## Mn3IrP [P-4m2]
DFT (PBE) results
ρ: 8.043 g/cm3
⟨d_NN⟩: 2.337 Å
a-axis lattice constant: 3.939 Å
lattice constant c: 5.164 Å
average P-site bond length (6 nearest neighbors): 2.344 Å

## hexagonal InZnKH₆ [P6̄m2]
DFT (PBEsol) results
ρ: 2.795 g/cm3
⟨d_NN⟩: 1.804 Å
a-axis lattice constant: 5.867 Å
lattice constant c: 4.491 Å
average In-site bond length (3 nearest neighbors): 1.729 Å